CuRhZr4 (Cmmm)
functional: PET-OMAD-S (machine-learned potential)
ΔH_f: -0.35 eV/atom

Ba2CrWNi2As4 (C222), 1 + 1 superlattice
functional: r2SCAN
calculated band gap E_g: 0.00 eV